According to rev-vdW-DF2, the band of the antisymmetric La-F stretch of F bonded to three La (mixed with the antisymmetric La-F stretch of F bonded to four La; La-F stretch of F bonded to three La; 4 modes per cell) on fluorinated hexagonal La2O3(0001), with 15.0 F per nm² (1.2 nm² cell) (remark: not checked against measurements; one of several forms of this termination; less sure, as it couples to atoms that were held) has an out-of-plane IR intensity per cell of 2.0 km/mol.
According to r2SCAN+rVV10, the band of the O-H stretch of hydrogen-bonded OH bonded to Si (the higher in wavenumber of 2 such; one mode per cell) at the reacting site after the step O-H* + Si(nPr)(OMe)3 → O-Si(OMe)3* + C3H8 on amorphous SiO2 slab bearing 4.1 OH per square nanometer of surface (1.5 nm² cell) (remark: such values missed their lab check in r2SCAN+rVV10; one small patch, and a learned potential made the glass; the product may have lower forms; rough for a hydrogen-bonded group) has an anharmonic frequency (Morse estimate) of 3263 cm⁻¹.
At the harmonic transition-state theory on rev-vdW-DF2 level, the loss of one O atom from adsorbed MoO2Cl2 to the Mo(110) surface, leaving MoOCl2* and O*, at a C2H5 precoverage of 3.6 per nm² (1.12 nm² cell) (remark: this method missed its lab check on clean surfaces' barriers; the layer rearranges into a higher form than its reference, and a lower one may exist; may be too fast, as any rise to the separated fragments isn't counted) shows a log10 of the reactive sticking probability at 300 °C, assuming no blocking by the layer of 0.0.
According to RPBE, Sb adatom at a close-packed V(110) step has an adatom energy at the step bottom relative to the terrace of -0.641 eV.
At the r2SCAN meta-GGA level, He trapped at a vacancy of Si in cubic Mo3Si in Pm-3n, cubic (He next to 2 Mo and 4 Si, one Mo atom moved from its own site to a site of Si) (remark: rough, from a coarse k-mesh) shows a relaxation volume of 2.4 Å3.
According to r2SCAN+rVV10, antipolar orthorhombic (Pbca) ZrO2 with Se on 3.12% of the anion sites (stress-free, Zr32O62Se2 cell) has a V/N_cation of 34.45 Å3.
According to r2SCAN meta-GGA, F trapped at a vacancy of Nb in NbB2 in P6/mmm (F next to 1 B, host B displaced off the lattice sites) (remark: the real crystal is probably full of vacancies, unlike this ideal one; rough, from a coarse k-mesh) has a relaxation volume of 0.1 Å3.
According to DD-RSH-CAM, bismuth at the silicon position in orthorhombic Si2CN4 in Aea2, orthorhombic has a minimum Bi–N interatomic distance in charge state +1 of 2.02 Å, a Bi off-site displacement, q = +1 of 0.26 Å, a minimum Bi–N interatomic distance in charge state 0 of 2.11 Å, a Bi off-site displacement, q = 0 of 0.62 Å, a minimum Bi–N interatomic distance in charge state -1 of 2.17 Å and a Bi off-site displacement, q = -1 of 0.71 Å.